Simulation summary

CoSi₂ [Fm-3m], cubic fluorite, compressed along [100] with the remaining strain components free to relax | r2SCAN meta-GGA (remark: past the first instability in r2SCAN) | transverse strain ε_⊥ orthogonal to [010] and the load under an applied compressive strain of 14%: 5.4 % | transverse strain ε_⊥ orthogonal to [010] and the load under an applied compressive strain of 16%: 6.3 % | transverse strain ε_⊥ orthogonal to [010] and the load under an applied compressive strain of 18%: 7.1 % | transverse strain ε_⊥ orthogonal to [010] and the load under an applied compressive strain of 20%: 8.0 % | transverse strain ε_⊥ orthogonal to [010] and the load under an applied compressive strain of 22%: 8.9 % | transverse strain ε_⊥ orthogonal to [010] and the load under an applied compressive strain of 24%: 10.0 %
AlN [P6₃mc], ordered alloy with Sc on 1 of 6 Al sites, hexagonal wurtzite, P31m-symmetric Al₅ScN₆ cell with no net charge, stretched along [0001], free of lateral and shear stress | r2SCAN meta-GGA | ε_trans (⊥ load, ⊥ [2-1-10]) at ε_axial = +15%: -2.1 % | ε_trans (⊥ load, ⊥ [2-1-10]) at ε_axial = +16%: -2.2 % | ε_trans (⊥ load, ⊥ [2-1-10]) at ε_axial = +17.5%: -2.2 %
SiO₂ [P3₁21], α-quartz phase, tensile loading in the [0001] direction, remaining stresses relaxed to zero | r2SCAN meta-GGA | lateral strain in the [2-1-10] direction at 13.8% elongation: -1.7 % | lateral strain in the [2-1-10] direction at 15% elongation: -2.2 % | lateral strain in the [2-1-10] direction at 17.5% elongation: -3.1 % | lateral strain in the [2-1-10] direction at 20% elongation: -4.1 % | lateral strain in the [2-1-10] direction at 22.5% elongation: -5.0 % | lateral strain in the [2-1-10] direction at 25% elongation: -5.8 %
GaN [P6₃mc], wurtzite, uniaxial compression along [10-10], all other stress components relaxed | r2SCAN meta-GGA | transverse strain ε_⊥ orthogonal to [-12-10] and the load under an applied compressive strain of 0.8%: 0.1 % | transverse strain ε_⊥ orthogonal to [-12-10] and the load under an applied compressive strain of 2%: 0.3 % | transverse strain ε_⊥ orthogonal to [-12-10] and the load under an applied compressive strain of 4%: 0.5 % | transverse strain ε_⊥ orthogonal to [-12-10] and the load under an applied compressive strain of 6%: 0.7 % | transverse strain ε_⊥ orthogonal to [-12-10] and the load under an applied compressive strain of 8%: 0.9 % | transverse strain ε_⊥ orthogonal to [-12-10] and the load under an applied compressive strain of 10%: 1.0 %
Si [Fd-3m], ordered alloy with C on 1 of 32 Si sites, Si₃₁C (I-43m), uncharged cell, stretched in the [111] direction with all other strains free to relax | r2SCAN meta-GGA | lateral strain in the [1-10] direction at 1% elongation: -0.2 % | lateral strain in the [1-10] direction at 2.5% elongation: -0.4 % | lateral strain in the [1-10] direction at 5% elongation: -0.7 % | lateral strain in the [1-10] direction at 7.5% elongation: -1.0 % | lateral strain in the [1-10] direction at 10% elongation: -1.2 % | lateral strain in the [1-10] direction at 12.5% elongation: -1.4 %
C [P6₃/mmc], graphite-type, tensile axis ∥ [0001], all other σ_ij = 0 | r2SCAN+rVV10 | ε_trans (⊥ load, ⊥ [2-1-10]) at ε_axial = +15%: 0.0 % | ε_trans (⊥ load, ⊥ [2-1-10]) at ε_axial = +17.5%: 0.0 % | ε_trans (⊥ load, ⊥ [2-1-10]) at ε_axial = +20%: 0.0 % | ε_trans (⊥ load, ⊥ [2-1-10]) at ε_axial = +22.5%: 0.0 %
RuAl [Pm-3m], under uniaxial compression along [100], all other stress components relaxed | r2SCAN meta-GGA (remark: past the first instability in r2SCAN) | transverse strain ε_⊥ orthogonal to [010] and the load under an applied compressive strain of 18%: 7.4 % | transverse strain ε_⊥ orthogonal to [010] and the load under an applied compressive strain of 19%: 8.5 %
Al [Fm-3m], [100] tensile test at a constant confining pressure of 8 GPa, other stresses relaxed, stress and strain measured from the hydrostatically compressed state | r2SCAN meta-GGA (remark: past the first instability in r2SCAN) | ε_trans (⊥ load, ⊥ [010]) at ε_axial = +32.5%: -4.9 % | ε_trans (⊥ load, ⊥ [010]) at ε_axial = +35%: -5.1 % | ε_trans (⊥ load, ⊥ [010]) at ε_axial = +37.5%: -5.3 % | ε_trans (⊥ load, ⊥ [010]) at ε_axial = +40%: -5.4 % | ε_trans (⊥ load, ⊥ [010]) at ε_axial = +42.5%: -5.6 %
Ta [Im-3m], stretched along [221], otherwise unconstrained | r2SCAN meta-GGA (remark: past the first instability in r2SCAN) | ε_trans (⊥ load, ⊥ [1-10]) at ε_axial = +22.5%: -8.6 % | ε_trans (⊥ load, ⊥ [1-10]) at ε_axial = +25%: -9.6 % | ε_trans (⊥ load, ⊥ [1-10]) at ε_axial = +27.5%: -10.4 % | ε_trans (⊥ load, ⊥ [1-10]) at ε_axial = +30%: -11.8 % | ε_trans (⊥ load, ⊥ [1-10]) at ε_axial = +32.5%: -13.3 % | ε_trans (⊥ load, ⊥ [1-10]) at ε_axial = +35%: -15.1 %
GaAs [F-43m], ordered alloy with Sc on 1 of 8 Ga sites, Ga₇ScAs₈ (F-43m), uncharged cell, stretched in the [111] direction with all other strains free to relax | r2SCAN meta-GGA | lateral strain in the [1-10] direction at 1% elongation: -0.2 % | lateral strain in the [1-10] direction at 2.5% elongation: -0.6 % | lateral strain in the [1-10] direction at 5% elongation: -1.1 % | lateral strain in the [1-10] direction at 7.5% elongation: -1.5 % | lateral strain in the [1-10] direction at 10% elongation: -1.8 % | lateral strain in the [1-10] direction at 12.5% elongation: -2.1 %
WSi₂ [I4/mmm], C11b structure, [001] tension at a constant hydrostatic pressure of 8 GPa, other stress components relaxed, stress and strain relative to the hydrostatic state | r2SCAN meta-GGA | ε_trans (⊥ load, ⊥ [100]) at ε_axial = +1%: -0.2 % | ε_trans (⊥ load, ⊥ [100]) at ε_axial = +2.5%: -0.5 % | ε_trans (⊥ load, ⊥ [100]) at ε_axial = +5%: -0.9 % | ε_trans (⊥ load, ⊥ [100]) at ε_axial = +7.5%: -1.4 %
W [Im-3m], under uniaxial compression along [111], all other stress components relaxed | r2SCAN meta-GGA | transverse strain ε_[1-10] under an applied compressive strain of 12%: 3.5 % | transverse strain ε_[1-10] under an applied compressive strain of 14%: 4.1 % | transverse strain ε_[1-10] under an applied compressive strain of 16%: 4.8 %
MoSi₂ [I4/mmm], structure type C11b, tensile axis [100], superposed hydrostatic tension held at 2 GPa, other stresses relaxed, hydrostatic state taken as zero stress and strain | r2SCAN meta-GGA (remark: past the first instability in r2SCAN) | ε_trans (⊥ load, ⊥ [010]) at ε_axial = +15%: -1.6 % | ε_trans (⊥ load, ⊥ [010]) at ε_axial = +16.6%: -1.7 % | ε_trans (⊥ load, ⊥ [010]) at ε_axial = +17.5%: -1.7 % | ε_trans (⊥ load, ⊥ [010]) at ε_axial = +18.1%: -1.8 % | ε_trans (⊥ load, ⊥ [010]) at ε_axial = +18.8%: -1.7 % | ε_trans (⊥ load, ⊥ [010]) at ε_axial = +20%: -1.6 %
Ge [Fd-3m], [100] tensile test at a constant confining pressure of 8 GPa, other stresses relaxed, stress and strain measured from the hydrostatically compressed state | r2SCAN meta-GGA | lateral strain in the [010] direction at 15% elongation: -3.7 % | lateral strain in the [010] direction at 17.5% elongation: -4.2 % | lateral strain in the [010] direction at 20% elongation: -4.8 %
Ru [P63/mmc], under a constant hydrostatic pressure of 8 GPa, in tension along [0001], other stresses relaxed, stress and strain counted from the hydrostatic state | r2SCAN meta-GGA | ε_trans (⊥ load, ⊥ [2-1-10]) at ε_axial = +1%: -0.2 % | ε_trans (⊥ load, ⊥ [2-1-10]) at ε_axial = +2.5%: -0.6 % | ε_trans (⊥ load, ⊥ [2-1-10]) at ε_axial = +5%: -1.0 % | ε_trans (⊥ load, ⊥ [2-1-10]) at ε_axial = +7.5%: -1.4 %
CdTe [F-43m], in tension along [100], other stresses relaxed | r2SCAN meta-GGA | ε_trans (⊥ load, ⊥ [010]) at ε_axial = +15%: -5.3 % | ε_trans (⊥ load, ⊥ [010]) at ε_axial = +17.5%: -6.0 % | ε_trans (⊥ load, ⊥ [010]) at ε_axial = +20%: -6.6 % | ε_trans (⊥ load, ⊥ [010]) at ε_axial = +22.5%: -7.2 % | ε_trans (⊥ load, ⊥ [010]) at ε_axial = +25%: -7.7 % | ε_trans (⊥ load, ⊥ [010]) at ε_axial = +27.5%: -8.2 %